Computed values

Within CHGNet 0.3.0 (machine-learned potential), Sr2MnO4 (I4/mmm) (+1.6% biaxial strain in the (001) plane) is found to have an energy relative to the unstrained cell of 2.510 meV/atom and a mean in-plane stress, positive in tension of 1.919 GPa.
W6Ag (Fmmm) ((100) biaxial strain, ε = -0.8%) was studied in PET-OMAD-S (machine-learned potential), where its energy relative to the unstrained cell equals 2.084 meV/atom and its mean in-plane stress, positive in tension equals -2.700 GPa.
RuFeTe4 (P2/m) (-1% [010] uniaxial strain) was studied in PBEsol, where its energy relative to the unstrained cell equals 1.147 meV/atom and its uniaxial stress, positive in tension equals -1.679 GPa.
Within PET-OMat-S (machine-learned potential), GeSc2Se2Te2 (I-4m2) ((001) biaxial strain, ε = -0.8%) is found to have an energy relative to the unstrained cell of 1.543 meV/atom and a mean in-plane stress, positive in tension of -1.168 GPa.
BaSrHf2O6 (P4/mmm) ((001) plane strained biaxially by +3%, remaining dimensions unchanged) was studied in r²SCAN+rVV10, where its energy relative to the unstrained cell equals 31.79 meV/atom and its mean in-plane stress, positive in tension equals 11.49 GPa.
Within Stillinger-Weber (force field), zinc-blende GaN (F-43m) (+1% biaxial strain in the (110) plane) is found to have an energy relative to the unstrained cell of 2.790 meV/atom and a mean in-plane stress, positive in tension of 3.868 GPa.
Within PBEsol, MgSiAs2O8 (Amm2) (-1% [010] uniaxial strain) is found to have an energy relative to the unstrained cell of 1.074 meV/atom and a uniaxial stress, positive in tension of -2.784 GPa.
Within GFN1-xTB (tight binding), Sn2GeSi2 (R3m) ((0001) biaxial strain, ε = -1%) is found to have an energy relative to the unstrained cell of 1.938 meV/atom and a mean in-plane stress, positive in tension of -1.143 GPa.
Within PET-OMat-S (machine-learned potential), Mn3Fe8Co (R32) (-2.25% uniaxial strain along [1-100], other dimensions held) is found to have an energy relative to the unstrained cell of 6.919 meV/atom and a uniaxial stress, positive in tension of -9.973 GPa.
Within PET-OMat-S+D3(BJ) (machine-learned potential), YIn2GaO6 (R3) (+1% [1-100] uniaxial strain) is found to have an energy relative to the unstrained cell of 0.595 meV/atom and a uniaxial stress, positive in tension of 1.599 GPa.
elpasolite (K2NaAlF6) ((111) biaxial strain, ε = +2%) was studied in PBE, where its energy relative to the unstrained cell equals 2.986 meV/atom and its mean in-plane stress, positive in tension equals 1.590 GPa.
Within MACE-MPA-0 (machine-learned potential), MgCuZn4O6 (P3m1) ((0001) biaxial strain, ε = -3%) is found to have an energy relative to the unstrained cell of 14.90 meV/atom and a mean in-plane stress, positive in tension of -6.623 GPa.
cubic perovskite CsCaF3 (Pm-3m) (+1% biaxial strain in the (001) plane) was studied in PBEsol, where its energy relative to the unstrained cell equals 1.198 meV/atom and its mean in-plane stress, positive in tension equals 1.146 GPa.
Bi3SbSe3Te3 (R3m) (applied [11-20]–[1-100] shear of +1.5%) was studied in GFN1-xTB (tight binding), where its energy relative to the unstrained cell equals 0.446 meV/atom and its shear stress equals 0.341 GPa.
AgCu5Sn2 (Pm) ((010) biaxial strain, ε = -2%) was studied in PET-MAD-S 1.6 (machine-learned potential), where its energy relative to the unstrained cell equals 5.344 meV/atom and its mean in-plane stress, positive in tension equals -2.920 GPa.
Ruddlesden–Popper Li2SrNb2O7 (I4/mmm) ((001) plane strained biaxially by +3%, remaining dimensions unchanged) was studied in MACE-MPA-0 (machine-learned potential), where its energy relative to the unstrained cell equals 23.88 meV/atom and its mean in-plane stress, positive in tension equals 9.441 GPa.